Simulation summary

Formula	Symmetry	Theory	Remark	Result
Na4Zr5O12	No. 164	r2SCAN	-	mean Bader basin volume (Na) 9.8 Å³; mean Bader basin volume (Zr) 10.6 Å³; mean Bader basin volume (O) 17.1 Å³
barium hexafluoroplatinate (BaPtF6)	No. 166	r2SCAN	-	distance to the next valence band 0.00 eV
MgPd8	I4/mmm	r2SCAN	-	plasma frequency 5.36 eV; rms Fermi velocity 3.55 ×10⁵ m/s; resistivity times mean free path 7.66 ×10⁻¹⁶ Ω m²; lowest plasma frequency 5.27 eV; highest plasma frequency 5.55 eV; resistivity times mean free path along best axis 7.34 ×10⁻¹⁶ Ω m²
Mg3Rh4Ge	No. 123	r2SCAN	-	states at the Fermi level per eV per atom of its element (Rh 4d) 0.40; states at the Fermi level per eV per atom of its element (Ge 4s) 0.035; states at the Fermi level per eV per atom of its element (Ge 4p) 0.21
VAl2	No. 141	r2SCAN	-	nearest neighbours (Al–Al) 2.61 Å; nearest neighbours (V–Al) 2.62 Å
Cm6ZrO12	R-3	r2SCAN	-	states at the Fermi level per eV per atom of its element (Cm 6d) 0.022; states at the Fermi level per eV per atom of its element (Cm 5f) 0.56; states at the Fermi level per eV per atom of its element (Zr 4d) 0.020; states at the Fermi level per eV per atom of its element (O 2p) 0.24
Sc8O3N5	No. 166	r2SCAN	-	mean Bader basin volume (Sc) 8.9 Å³; mean Bader basin volume (O) 12.7 Å³; mean Bader basin volume (N) 13.9 Å³
thorium hexaboride (ThB6)	No. 221	r2SCAN	-	mean Bader charge (Th) 2.06 e; mean Bader charge (B) -0.34 e
BaSn2S3	No. 11	r2SCAN+rVV10 shifted to the HSE06 gap	-	theoretical onset above band gap 0.34 eV; onset of direct absorption at 10 per μm 2.60 eV; direct absorption at 589 nm 0.37 per μm; efficiency of an ideal solar cell 0.5 μm thick by direct absorption 16.1 %
Na4HF3	Pm-3m	r2SCAN shifted to the HSE06 gap	-	onset of direct absorption at 10 per μm 7.04 eV; direct absorption at 589 nm 0.00 per μm; efficiency of an ideal solar cell 0.5 μm thick by direct absorption 0.0 %
Zr2AuGa2	No. 12	r2SCAN	-	reflectance (450 nm) 44 %; reflectance (550 nm) 47 %; reflectance (633 nm) 50 %; reflectance (650 nm) 50 %
CeTh2O6	P-3m1	r2SCAN	-	energy above hull 7 meV/atom; cohesive energy 7.68 eV/atom; density 9.07 g/cm³; formation energy with spin-orbit coupling -4.029 eV/atom
Mg3Ir	No. 185	r2SCAN	-	states at Fermi level with spin-orbit coupling 0.36 per eV per atom; cohesive energy with spin-orbit coupling 3.21 eV/atom
Co2NiPdN	No. 123	r2SCAN	-	magnetisation 0.99 T; spin polarisation at Fermi level -78 %
La2Rh3IrGe4	No. 115	r2SCAN	-	mean interband ε2 from 800 to 2500 nm 24
HfPt9Sn2	No. 123	r2SCAN	-	formation energy -0.66 eV/atom
Pb4Gd3BiO14	No. 166	r2SCAN	-	hole mass (in the ab plane) 3.9 m_e; hole mass (along c) 0.74 m_e
Y2MoRu3	R-3m	r2SCAN	-	states at the Fermi level 0.66 per eV per atom
K4ZnSi2O7	P-1	r2SCAN	-	distance to the next valence band 0.46 eV
BaBe2Ge2O7	No. 31	r2SCAN + spin-orbit coupling	-	valence spin splitting 6 meV; conduction spin splitting 0.00 meV
C17H10AgF5N4O2	P-1	r2SCAN	-	r2SCAN gap without the coupling 1.70 eV
Sr2IrSi	No. 160	r2SCAN+rVV10	metallic, and in good metals electrons carry most of the heat	bulk over shear modulus 3.32; longitudinal sound speed 3.09 km/s; transverse sound speed 1.43 km/s; mean sound speed 1.62 km/s; Debye temperature 153 K; minimum lattice thermal conductivity 0.34 W/(m K)
InGaUBr6	No. 163	r2SCAN+U	-	effective density of valence states at 300 K 1e+19 per cm³; distance to the next valence band of its spin 0.09 eV; distance to the valence top of the other spin 0.33 eV
SrScSi4	No. 55	r2SCAN	-	electrons per atom (filled shells, Sc 3d) 2.1; band centre from the Fermi level (filled shells, Sc 3d) -1.96 eV; electrons per atom (filled shells, Si 3p) 3.1; band centre from the Fermi level (filled shells, Si 3p) -3.91 eV